DD-r²SCAN run on monoclinic HfO2, Hg_Hf defect, net spin 1 μB at charge -3 and 0 μB at charge -4, in a metastable form at charge -3 (remark: one charge is never the lowest (negative U); it has rearranged away from the named sites; such values missed their lab check) finished: vertical photoluminescence energy for electron capture at charge -3 = 0.58 eV, vertical excitation energy from the defect level to the CBM, initial charge state -4 = 3.60 eV
HISS run on alpha-quartz SiO2 (P3221), C on O's site, net spin 1 μB at charge +1 and 2 μB at charge 0, in a metastable form at charge +1 (remark: one charge is never the lowest (negative U); such values missed their lab check) finished: vertical photoluminescence energy for electron capture at charge +1 = 5.66 eV, vertical excitation energy from the defect level to the CBM, initial charge state 0 = 8.22 eV, vertical emission energy for recombination of a valence band hole with the defect in charge state 0 = 0.75 eV, vertical valence-band-to-defect transition energy, initial charge +1 = 3.32 eV
DD-r²SCAN run on zinc-blende SiGe (F-43m), Mn on Si's site, an ordered alloy, net spin 4 μB at charge -1 and 5 μB at charge -2 (remark: such values missed their lab check) finished: vertical photoluminescence energy for electron capture at charge -1 = 0.30 eV, vertical excitation energy from the defect level to the CBM, initial charge state -2 = 0.46 eV, vertical emission energy for recombination of a valence band hole with the defect in charge state -2 = 0.64 eV, vertical valence-band-to-defect transition energy, initial charge -1 = 0.80 eV
HSE06 hybrid DFT run on 4H-SiC, F_C-v_Si associate, on the hexagonal site of Si and the quasi-cubic site of C, net spin 2 μB at charge +1 and 1 μB at charge 0, in a metastable form at charge 0 (remark: such energies were too low in their lab check) finished: vertical photoluminescence energy for electron capture at charge +1 = 1.03 eV, vertical excitation energy from the defect level to the CBM, initial charge state 0 = 1.74 eV, vertical emission energy for recombination of a valence band hole with the defect in charge state 0 = 1.40 eV, vertical valence-band-to-defect transition energy, initial charge +1 = 2.11 eV
DD-r²SCAN run on InGaZnO4 (P2/m, #10), Li_Zn defect, with its cations ordered, net spin 2 μB at charge +1 and 1 μB at charge 0 (remark: such values missed their lab check) finished: vertical photoluminescence energy for electron capture at charge +1 = 1.90 eV, vertical valence-band-to-defect transition energy, initial charge +1 = 2.18 eV
DD-r²SCAN run on Si-I, v_Si-Li_i associate, net spin 3 μB at charge 0 and 2 μB at charge -1 (remark: the spin is unsure; such values missed their lab check) finished: vertical photoluminescence energy for electron capture at charge 0 = 0.29 eV, vertical excitation energy from the defect level to the CBM, initial charge state -1 = 0.62 eV, vertical emission energy for recombination of a valence band hole with the defect in charge state -1 = 0.53 eV, vertical valence-band-to-defect transition energy, initial charge 0 = 0.86 eV
HSE06 hybrid DFT run on hexagonal La2O3, Mn_La defect, net spin 2 μB at charge +2 and 3 μB at charge +1 (remark: one charge is never the lowest (negative U); the host also self-traps holes; such energies were too low in their lab check) finished: vertical emission energy for recombination of a valence band hole with the defect in charge state +1 = 0.11 eV, vertical valence-band-to-defect transition energy, initial charge +2 = 3.12 eV
HSE06 hybrid DFT run on monoclinic Ga2O3, Te_O defect, on the O site with 3 Ga neighbours at a mean 1.91 Å, net spin 0 μB at charge +2 and 1 μB at charge +1 (remark: a lower electronic state was found; one charge is never the lowest (negative U); such energies were too low in their lab check) finished: vertical photoluminescence energy for electron capture at charge +2 = 0.10 eV, vertical excitation energy from the defect level to the CBM, initial charge state +1 = 3.67 eV
HISS run on wurtzite GaN (P63mc, #186), Rh_i defect, net spin 1 μB at charge 0 and 0 μB at charge -1, in a metastable form at charge 0 (remark: such values missed their lab check) finished: vertical photoluminescence energy for electron capture at charge 0 = 0.14 eV, vertical excitation energy from the defect level to the CBM, initial charge state -1 = 1.66 eV, vertical emission energy for recombination of a valence band hole with the defect in charge state -1 = 2.39 eV, vertical valence-band-to-defect transition energy, initial charge 0 = 3.92 eV
r2SCAN meta-GGA run on monoclinic ZrO2 (P21/c, #14), Te_O defect, on the O site with 4 Zr neighbours at a mean 2.21 Å, net spin 1 μB at charge +5 and 0 μB at charge +4, in a metastable form at charge +5 (remark: it has rearranged away from the named sites; one charge is never the lowest (negative U); an unsure charge correction; such energies were too low in their lab check) finished: vertical photoluminescence energy for electron capture at charge +5 = 2.95 eV
DD-r²SCAN run on alpha-Al2O3 (R-3c), Rh on Al's site, net spin 0 μB at charge 0 and 1 μB at charge -1 (remark: such values missed their lab check) finished: vertical photoluminescence energy for electron capture at charge 0 = 2.30 eV, vertical excitation energy from the defect level to the CBM, initial charge state -1 = 5.64 eV, vertical emission energy for recombination of a valence band hole with the defect in charge state -1 = 4.50 eV, vertical valence-band-to-defect transition energy, initial charge 0 = 7.85 eV
HSE06 hybrid DFT run on β-Si3N4 (P63/m), Os on Si's site, net spin 2 μB at charge +2 and 1 μB at charge +1 (remark: the spin is unsure; such energies were too low in their lab check) finished: vertical photoluminescence energy for electron capture at charge +2 = 5.04 eV, vertical valence-band-to-defect transition energy, initial charge +2 = 0.73 eV
HISS run on ordered Hf0.5Zr0.5O2 (Pc, #7), Co_Hf defect, net spin 3 μB at charge -2 and 2 μB at charge -3 (remark: a lower electronic state was found; the host also self-traps holes; such values missed their lab check) finished: vertical emission energy for recombination of a valence band hole with the defect in charge state -3 = 4.99 eV